Computed values

formula  symmetry  case  functional  remark  result
La3Pd6Zn2Al  P-3m1, No. 164  (10-10) surface plane, 4.9 Å thin film  DFT-r2SCAN  -  electron work function 3.95 eV
IrAl2O6  P42/mnm  -  DFT-r2SCAN  -  unit-cell parameter a 4.399 Å; c lattice constant 8.800 Å
Ti5MoMn6  Immm  (001) surface, 12.5 Å film  DFT-r2SCAN  doubtful  electron work function 4.43 eV
Y3Zn2Si4  C2/m, No. 12  -  HISS  -  density of states within about 0.4 eV of the Fermi energy 0.234 states/eV per atom
Nb5WC2N4  Imm2  neutral N vacancy (next to 6 Nb), 24-atom cell, from the pure elements  r2SCAN+SOC  doubtful: it includes the strain energy of another functional's geometry  E_f 4.11 eV
PbSnSTe  Cm, No. 8  (010) surface plane, 10.7 Å thin film  DFT-PBEsol  -  E_surf 0.38 J/m^2
Zr4CrZn3  P4/mmm, No. 123  -  DFT-HSE06  -  theoretical bandgap energy 0.00 eV
Hf2Ta2Se2Te5S  Cm  -  r2SCAN+rVV10  -  formation energy from the elements -0.90 eV per atom
BiAlTe3  P21/m, No. 11  (010) surface plane, 12.4 Å thin film  DFT-PBEsol  -  theoretical bandgap energy 0.97 eV
AuIn  P63/mmc, No. 194  (10-10) surface plane, 14.9 Å thin film  optB86b-vdW  doubtful: it includes the strain energy of another functional's geometry  E_surf 0.77 J/m^2
LiYS2  I41/amd, No. 141  neutral yttrium-site vacancy, 32-atom supercell  HISS  -  theoretical max. energy gap near E_F 2.036 eV; theoretical E_LUMO − E_HOMO 0.000 eV; maximum spin magnetic moment on a single atom 0.682 μB
La2W2O9  P-1  Rh substituting for W (6-fold site), 1 in 4  DD-r2SCANH  -  theoretical max. energy gap near E_F 2.783 eV; theoretical E_LUMO − E_HOMO 2.783 eV; net μ_spin per cell 3 μB; maximum spin magnetic moment on a single atom 1.196 μB